compound, symmetry, system, method, remark, result
triclinic SbTiNbO6, P-1, -1% biaxial strain parallel to (001), r²SCAN, -, directionally averaged hole effective mass (harmonic mean) 1.140 m_e; total energy per atom referenced to zero strain 2.031 meV atom⁻¹; mean in-plane stress σ_∥ (positive = tensile) -2.427 GPa
monoclinic GeSi3O8, C2/m, +2% axial strain along [001] at fixed cross-section, PBEsol, -, directionally averaged hole effective mass (harmonic mean) 1.305 m_e; total energy per atom referenced to zero strain 3.634 meV atom⁻¹; longitudinal stress in uniaxial tension (+) or compression (−) 7.361 GPa
monoclinic AlGaPAs, Cm, -, PBEsol, -, directionally averaged hole effective mass (harmonic mean) 0.213 m_e
MgAl2SiO6, P-3m1, -1.5% biaxial strain in the (0001) plane, r²SCAN, -, directionally averaged hole effective mass (harmonic mean) 1.254 m_e
trigonal RbNa3O2, P-3m1, same cell size and shape as RbAg3O2, PBE, doubtful: the gap is so narrow that the bands may be inverted, directionally averaged hole effective mass (harmonic mean) 0.762 m_e
monoclinic scandium orthotantalate (ScTaO4), P2/c, same cell size and shape as LuTaO4, PBE, -, directionally averaged hole effective mass (harmonic mean) 2.117 m_e
rhombohedral InGa2AlO6, R3, -, PBE, doubtful, directionally averaged hole effective mass (harmonic mean) 1.615 m_e
trigonal CdZn5S6, P3m1, "ε_biax = +3% in the (0001) plane, all other strains zero", PBEsol+D3, -, directionally averaged hole effective mass (harmonic mean) 0.524 m_e